## gas-phase dissociative ionization e⁻ + CoCp(C2Me2)(CO) → CoCp(CO)⁺ + MeC≡CMe + 2 e⁻, C2Me2: 2-butyne
B2GP-PLYP-D3(BJ)//ωB97X-D3(BJ) results
remark: not checked against measurements; the double hybrid and the other functionals disagree; a ground state's spin is unsure
0 K thermochemical threshold energy: 9.60 eV

## the gas-phase ion-pair formation e⁻ + P(NHMe)3 → P(NHMe)2⁺ + NHMe⁻ + e⁻
CCSD(T)//ωB97X-D3(BJ) results
remark: not checked against measurements
0 K thermochemical threshold energy: 8.39 eV

## the gas-phase dissociative ionization e⁻ + OsOCl4 → OsOCl3 + Cl⁺ + 2 e⁻
CCSD(T)//ωB97X-D3(BJ) results
remark: not checked against measurements; some of this molecule's thresholds have a large triples correction
0 K thermochemical threshold energy: 15.27 eV

## gas-phase dissociative ionization e⁻ + ScH(NEtMe)2 → Sc(NEtMe)2 + H⁺ + 2 e⁻
PBE0-D3(BJ)//ωB97X-D3(BJ) results
remark: not checked against measurements
0 K thermochemical threshold energy: 16.65 eV

## gas-phase ion-pair formation e⁻ + TeMe(SMe) → TeMe⁻ + SMe⁺ (rearranged) + e⁻
B2GP-PLYP-D3(BJ)//ωB97X-D3(BJ) results
remark: not checked against measurements
0 K thermochemical threshold energy: 8.42 eV

## gas-phase dissociative ionization e⁻ + Hf(OMe)4(SMe2) → Hf(OMe)4 + Me2S⁺ + 2 e⁻
r2SCAN-D4//ωB97X-D3(BJ) results
remark: not checked against measurements
0 K thermochemical threshold energy: 8.81 eV

## gas-phase dissociative ionization e⁻ + LaCl2(OEt) → LaCl2⁺ + OEt + 2 e⁻
PBE0-D3(BJ)//ωB97X-D3(BJ) results
remark: not checked against measurements; a structure keeps a stray imaginary mode
0 K thermochemical threshold energy: 10.70 eV

## gas-phase dissociative ionization e⁻ + Co(C2Me2)(CO)2(NO) → Co(C2Me2)(CO)2 + NO⁺ + 2 e⁻, C2Me2: 2-butyne
ωB97M-V//ωB97X-D3(BJ) results
remark: not checked against measurements; spin-contaminated
0 K thermochemical threshold energy: 10.18 eV

## the gas-phase dissociative electron attachment e⁻ + SbH(NEtMe)2 → SbH(NEtMe) + NEtMe⁻
PBE0-D3(BJ)//ωB97X-D3(BJ) results
remark: not checked against measurements
0 K thermochemical threshold energy: 1.52 eV

## gas-phase ion-pair formation e⁻ + GaCl2(NMe2) → GaCl2⁻ + NMe2⁺ (rearranged) + e⁻
B2GP-PLYP-D3(BJ)//ωB97X-D3(BJ) results
remark: not checked against measurements
0 K thermochemical threshold energy: 5.95 eV

## gas-phase dissociative electron attachment e⁻ + Nb(iPr)Cl4 → Nb(iPr)Cl3⁻ + Cl
ωB97M-V//ωB97X-D3(BJ) results
remark: not checked against measurements
0 K thermochemical threshold energy: 0.93 eV

## ion-pair process e⁻ + ZnCl(OAc)(g) → ZnCl⁻(g) + OAc⁺(g, rearranged) + e⁻
CCSD(T)//ωB97X-D3(BJ) results
remark: not checked against measurements
0 K thermochemical threshold energy: 10.15 eV

## gas-phase dissociative electron attachment e⁻ + SeMe(NiPr2) → Se(NiPr2)⁻ + CH3
B2GP-PLYP-D3(BJ)//ωB97X-D3(BJ) results
remark: not checked against measurements
0 K thermochemical threshold energy: 0.79 eV

## the gas-phase ion-pair formation e⁻ + S(NHMe)(NEtMe) → S(NHMe)⁻ + NEtMe⁺ (rearranged) + e⁻
B2GP-PLYP-D3(BJ)//ωB97X-D3(BJ) results
remark: not checked against measurements
0 K thermochemical threshold energy: 6.20 eV

## the gas-phase dissociative ionization e⁻ + BPhCl2 → BCl2⁺ + Ph + 2 e⁻
PBE0-D3(BJ)//ωB97X-D3(BJ) results
remark: not checked against measurements
0 K thermochemical threshold energy: 12.41 eV

## gas-phase ion-pair formation e⁻ + SnCl2(NMe2)2 → SnCl2(NMe2)⁻ + NMe2⁺ (rearranged) + e⁻
B2GP-PLYP-D3(BJ)//ωB97X-D3(BJ) results
remark: not checked against measurements
0 K thermochemical threshold energy: 4.78 eV

## the gas-phase ion-pair formation e⁻ + AsH(OiPr)2 → As(OiPr)2⁺ + H⁻ + e⁻
B2GP-PLYP-D3(BJ)//ωB97X-D3(BJ) results
remark: not checked against measurements
0 K thermochemical threshold energy: 8.81 eV

## gas-phase dissociative electron attachment e⁻ + SiCl3(iPr-amd) → SiCl3⁻ + iPr-amd, iPr-amd: N,N'-diisopropylacetamidinato
PBE0-D3(BJ)//ωB97X-D3(BJ) results
remark: not checked against measurements
0 K thermochemical threshold energy: 1.34 eV

## gas-phase dissociative ionization e⁻ + Nb(NMe2)4 → Nb(NMe2)3 + NMe2⁺ (rearranged) + 2 e⁻
r2SCAN-D4//ωB97X-D3(BJ) results
remark: not checked against measurements
0 K thermochemical threshold energy: 9.32 eV

## gas-phase ion-pair formation e⁻ + BMe3(PMe3) → BMe2(PMe3)⁺ + CH3⁻ + e⁻
ωB97M-V//ωB97X-D3(BJ) results
remark: not checked against measurements
0 K thermochemical threshold energy: 8.33 eV

## gas-phase electron-impact dissociative ionization W(PF$_3$)$_4$ + e⁻ → PF$_3$⁺ + W(PF$_3$)$_3$ + 2e⁻
r2SCAN-D4//ωB97X-D3(BJ) results
remark: not checked against measurements
0 K thermochemical threshold energy: 12.93 eV

## gas-phase dissociative electron attachment e⁻ + BMe2(tBu) → BMe(tBu)⁻ + CH3
ωB97M-V//ωB97X-D3(BJ) results
remark: not checked against measurements
0 K thermochemical threshold energy: 4.35 eV

## dissociative electron attachment to gas-phase ZrCl$_4$(C$_2$H$_4$) producing ZrCl$_4$⁻ and C$_2$H$_4$
CCSD(T)//ωB97X-D3(BJ) results
remark: not checked against measurements
0 K thermochemical threshold energy: -1.39 eV

## gas-phase ion-pair formation e⁻ + Cu(OH)(iPr-amd) → Cu(OH)⁻ + iPr-amd⁺ (rearranged) + e⁻, iPr-amd: N,N'-diisopropylacetamidinato
PBE0-D3(BJ)//ωB97X-D3(BJ) results
remark: not checked against measurements
0 K thermochemical threshold energy: 7.46 eV

## gas-phase dissociative ionization e⁻ + LaEt3 → LaEt2⁺ + C2H5 + 2 e⁻
B2GP-PLYP-D3(BJ)//ωB97X-D3(BJ) results
remark: not checked against measurements
0 K thermochemical threshold energy: 7.33 eV

## the gas-phase dissociative ionization e⁻ + SbMe2Ph → SbMe2⁺ + Ph + 2 e⁻
PBE0-D3(BJ)//ωB97X-D3(BJ) results
remark: not checked against measurements
0 K thermochemical threshold energy: 10.40 eV

## gas-phase dissociative electron attachment e⁻ + S(OH)(OtBu) → S(OtBu)⁻ + OH
CCSD(T)//ωB97X-D3(BJ) results
remark: not checked against measurements
0 K thermochemical threshold energy: 1.44 eV

## gas-phase dissociative ionization e⁻ + VH(vinyl)3 → VH(vinyl)2⁺ (rearranged) + C2H3 + 2 e⁻
r2SCAN-D4//ωB97X-D3(BJ) results
remark: not checked against measurements
0 K thermochemical threshold energy: 8.14 eV

## the gas-phase ion-pair formation e⁻ + Fe(CO)4(NCMe) → Fe(CO)3(NCMe)⁻ (rearranged) + CO⁺ + e⁻, NCMe: acetonitrile
PBE0-D3(BJ)//ωB97X-D3(BJ) results
remark: not checked against measurements; the double hybrid and the other functionals disagree
0 K thermochemical threshold energy: 13.45 eV

## electron-impact ion-pair formation NbCl$_5$(THF) → NbCl$_4$(THF)⁺ + Cl⁻ in the gas phase, thf: tetrahydrofuran
r2SCAN-D4//ωB97X-D3(BJ) results
remark: not checked against measurements
0 K thermochemical threshold energy: 6.43 eV

## gas-phase dissociative ionization e⁻ + SbMe2(OiPr) → SbMe2⁺ + OiPr + 2 e⁻
PBE0-D3(BJ)//ωB97X-D3(BJ) results
remark: not checked against measurements
0 K thermochemical threshold energy: 10.39 eV

## the gas-phase dissociative electron attachment e⁻ + PdH(hfac) → Pd(hfac)⁻ + H, hfac: hexafluoroacetylacetonato
r2SCAN-D4//ωB97X-D3(BJ) results
remark: not checked against measurements
0 K thermochemical threshold energy: 0.58 eV